Simulation summary

hexagonal La₂O₃, Hf_La-Ge_La pair, in the q = +2 charge state / r²SCAN / Bader charge of one O atom 0.9 Å from the defect center -1.38 e / Bader charge of one O atom 2.2 Å from the defect center -1.32 e / ⟨q_Bader⟩ over 2 O atoms at 2.5 Å from the defect centre -1.38 e / q_Bader(O) at 3.0 Å from the defect centre (mean of 2 atoms, lower-valued of 2 distinct sets there) -1.42 e / average Bader charge of 2 O atoms 3.0 Å from the defect center (higher-valued of 2 types at that distance) -1.34 e / ⟨q_Bader⟩ over 2 La atoms at 3.2 Å from the defect centre 2.11 e
gaseous CF3CHFCHF2, name: 1,1,1,2,3,3-hexafluoropropane / binary-encounter-Bethe (BEB) theory on G0W0 levels//ωB97X-D3(BJ) (remark: not checked against measurements) / electron-impact total ionization cross section (TICS) at 15 eV 0.0881 Å² / electron-impact total ionization cross section (TICS) at 20 eV 1.29 Å² / electron-impact total ionization cross section (TICS) at 30 eV 4.90 Å² / electron-impact total ionization cross section (TICS) at 50 eV 9.18 Å² / electron-impact total ionization cross section (TICS) at 70 eV 11.1 Å² / electron-impact total ionization cross section (TICS) at 100 eV 12.0 Å²
fluorinated α-Al₂O₃(0001) with 10.2 F/nm², ligand transfer F* + HBr → Br* + HF, which hands Br to a top Al atom (originally bonded to 2 O and 2 F), 1.37 nm^2 surface supercell / rev-vdW-DF2//r2SCAN+rVV10 (remark: not checked against measurements; the starting site has a lower form) / adsorption energy of the unreacted molecule (negative = exothermic) -0.29 eV / ΔE (separated reactants → separated products) 0.20 eV
initially bare Mo(100), then modified (added S: 5.1 per nm²), recoil ejection of Mo from the surface, kick along the outward normal to the Mo atom, which has 9 Mo-Mo and 2 Mo-S bonds to the surface and lies 1.06 Å below the highest atom, 0.79 nm² cell at 0 K / r2SCAN molecular dynamics (remark: this method missed its lab check on differences between elements' cohesive energies) / threshold recoil energy 7.38 eV / recoil-threshold to frozen-atom-removal energy ratio 1.15
wurtzite GaN, Nb_Ga defect, global-minimum configuration found for each charge state / r²SCAN (remark: not checked against measurements) / algebraically smallest eigenvalue of Pij, the elastic dipole tensor, in the +1 charge state with EF at the valence-band edge (positive if the crystal expands) 3.0 eV / median eigenvalue of Pij for q = +1 and EF = Ev (positive = lattice expansion) 8.9 eV / P_max(q = +1, EF = E_VBM), largest eigenvalue of the elastic dipole tensor (positive = expansion) 11.5 eV
a-SiO₂ (4.1 OH/nm²), band of the symmetric Si-O stretch of O bonded to two Si (mixed with the rock of CH3 bonded to Si; motion of the slab's own bonds; 2 modes per cell) at the reacting site after the step O-H* + O-SiMe2(NMe2)* → (O)2SiMe2* + HNMe2 (earlier: SiMe2(NMe2)2 binds at O-H and loses NMe2 as HNMe2), supercell cross-section 1.5 nm² / r2SCAN+rVV10 (remark: not checked against measurements; one small patch, and a learned potential made the glass; the product may have lower forms; less sure, as it couples to atoms that were held) / IR band intensity per simulation cell (electric field along the surface normal) 8.2 km/mol
MgZnO₂(Pmc21):Nb_Mg 12.5%, 2.6×10²¹ cm⁻³, ordered alloy, neutral dopants in a periodic supercell, undoped r2SCAN lattice parameters, without SOC / TASK on r2SCAN geometries (remark: not checked against measurements) / ΔE on doping (lowest sublevel of the split CB edge, majority spin) -0.418 eV / spectral weight (lowest level of the split CB edge, majority spin) 39 % / energy shift upon doping of the second-lowest majority-spin level of the split conduction band minimum -0.351 eV / spectral weight of level 2 (second-lowest in energy) of the split conduction band edge, majority spin 55 %
bare Ru(0001) slab, one impact of a neutral 75 eV Ar atom, incidence angle 0° from the normal, aiming point displaced 0.1 Å from the centre of the widest gap between the outermost atoms, closest approach of the incident line 1.46 Å to one topmost Ru and 1.58 Å to another, substrate temperature 0 K / PBEsol on r2SCAN geometries (remark: not checked against measurements; a longer run might end differently; not converged with the k-mesh; one trajectory, not a mean) / energy of the relaxed post-impact slab and all outgoing species at rest, relative to the initial slab plus the isolated projectile 3.85 eV
a-Ga-Zn-O (cation ratio Ga:Zn = 1:1), Zn atom (bonded to 4 O; 2.62 Å from the defect) at interstitial H (charge +1; as a hydroxyl; nearest metals Zn at 2.4 Å, Zn at 2.4 Å, Zn at 2.6 Å, Ga at 2.7 Å and Zn at 2.7 Å) / HSE06 on r2SCAN geometries (remark: such values missed their lab check; a learned potential made the glass; includes a lasting rearrangement of the glass; the sign means little, as η is near 1) / C_Q (e²qQ/h) of ⁶⁷Zn 20.7 MHz
hydroxylated wurtzite ZnO(0001), with 5.6 bridging OH per nm², O atom (in C2H3O2; bonded to C, and to Zn of the surface; one of 2 alike) of the adsorbed product of the step OH* + AcOH → OAc* + H2O, coverage 0.92 per nm² / r2SCAN ΔSCF on r2SCAN+rVV10 geometries (remark: not checked against measurements; the slab has an unscreened polarization field; the product may have lower forms) / O 1s core-level shift (CLS) from the line of O bound to C in gas-phase AcOH -3.11 eV / initial-state component of the O 1s binding energy shift with respect to O bound to C in gaseous AcOH -1.21 eV / screening contribution to the O 1s binding energy shift with respect to O bound to C in gaseous AcOH -1.90 eV
zinc-blende InP (space group No. 216), Hf_In defect, charge +1, atom: In with 4 P at 2.55 to 2.60 Å, 4.2 Å from the defect / r2SCAN ΔSCF (remark: such values missed their lab check, which had only other elements; one k-point can split like atoms by about 0.3 eV) / ΔBE(In 3d) vs. defect-free bulk 0.29 eV / In 3d initial-state CLS vs. defect-free bulk 0.30 eV / ΔEB(In 3d) due to final-state effects (vs. the pristine host) -0.01 eV
an As vacancy near the interface of HfO2 on GaAs(110), 3.1 Å into the GaAs from interface 1, the upper (110) face of GaAs against HfO2, at a site bonded to 4 Ga / HSE06 (remark: one site in one model; the defect moves or rebonds away from this site; this method missed its lab check) / isotropic Ga-69 hyperfine coupling constant of the atom with the largest spin density, charge state 0 2264.4 MHz